DFT results

When a neutral B interstitial in MgPt5Ag2 [C2/m] (32-atom cell) is calculated with vdW-DF3-opt2, the density of states within about 0.4 eV of the Fermi level is 0.623 states/eV per atom. We ran optPBE-vdW on FePtPdNi5 [Amm2] and found that its density of states within about 0.4 eV of the Fermi level is 1.247 states/eV per atom and its largest spin moment on one atom is 2.892 μB. We ran BEEF-vdW on neutral V_W in WPt2Ni2 [C2/m] (30-atom host supercell) and found that its density of states within about 0.4 eV of the Fermi level is 1.106 states/eV per atom. We ran DFT (r2SCAN) on CoNiSi [Pnma] and found that its density of states within about 0.4 eV of the Fermi level is 0.768 states/eV per atom. We ran vdW-DF-C09 on BaYSb [I4/mmm] and found that its density of states within about 0.4 eV of the Fermi level is 1.155 states/eV per atom. We ran DFT (PBEsol) on Sc_Zr (site 4 of 6) in Zr10IrSb5 [C2] (site fraction 1/20) and found that its density of states within about 0.4 eV of the Fermi level is 0.815 states/eV per atom. When Zr5Ge3O [P-31m] is calculated with hybrid DFT (HSE06), the density of states within about 0.4 eV of the Fermi level is 0.337 states/eV per atom. We ran hybrid DFT (HSE06) on La3RhAg2In3 [P31m] and found that its density of states within about 0.4 eV of the Fermi level is 0.738 states/eV per atom. When Ba4Zn3Ge [Pmm2] is calculated with DFT (PBEsol), the density of states within about 0.4 eV of the Fermi level is 0.858 states/eV per atom. We ran DFT (r2SCAN) on Mg8Hf3ZrPb4 [I4/mmm] and found that its density of states within about 0.4 eV of the Fermi level is 0.450 states/eV per atom and its energy of mixing from Mg2HfPb and Mg2ZrPb in the P4/mmm structure is -0.571 meV/atom. When neutral Au_Ag (site 1 of 2) in PdAuAg6 [P-6m2] (24-atom host supercell) is calculated with rMS-RPBEl, the density of states within about 0.4 eV of the Fermi level is 0.284 states/eV per atom. We ran v2-sregTM on Fe6Co4PdNi [P4mm] and found that its density of states within about 0.4 eV of the Fermi level is 0.770 states/eV per atom, its spin polarisation near the Fermi level is -65.10 % and its largest spin moment on one atom is 2.910 μB.